Computed values

At the r2SCAN-D4//ωB97X-D3(BJ) level, the gas-phase dissociation MoO2(OH) → MoO(OH) + O (remark: not checked against measurements) shows a bond dissociation energy at 0 K of 6.53 eV.
According to r2SCAN-D4//ωB97X-D3(BJ), bond scission in a free Ni(CO)₃(N₂) molecule to form Ni(CO)₃ and N₂ (remark: not checked against measurements) has a bond dissociation energy at 0 K of 0.49 eV.
According to PBE0-D3(BJ)//ωB97X-D3(BJ), the gas-phase dissociation Mo(C2H4)(CO) → Mo(CO) + C2H4 (remark: not checked against measurements; a ground state's spin is unsure) has a bond dissociation energy at 0 K of 1.66 eV.
At the PBE0-D3(BJ)//ωB97X-D3(BJ) level, the gas-phase dissociation BaBr → Ba + Br (remark: not checked against measurements) shows a bond dissociation energy at 0 K of 4.18 eV.
According to PBE0-D3(BJ)//ωB97X-D3(BJ), the gas-phase dissociation Et2S2 → CH3CH2S + CH3CH2S (parent molecule: diethyl disulfide) (remark: not checked against measurements) has a bond dissociation energy at 0 K of 2.76 eV.
According to r2SCAN-D4//ωB97X-D3(BJ), the gas-phase dissociation Al(CH2SiMe3)Cl2 → AlCl2 + CH2SiMe3 (remark: not checked against measurements) has a bond dissociation energy at 0 K of 3.39 eV.
According to r2SCAN-D4//ωB97X-D3(BJ), the gas-phase dissociation Sc(SiMe3)Cl2 → ScCl2 + SiMe3 (remark: not checked against measurements) has a bond dissociation energy at 0 K of 2.18 eV.
According to B2GP-PLYP-D3(BJ)//ωB97X-D3(BJ), the gas-phase bond fission of IrOBr yielding IrBr + O (remark: not checked against measurements) has a bond dissociation energy at 0 K of 5.48 eV.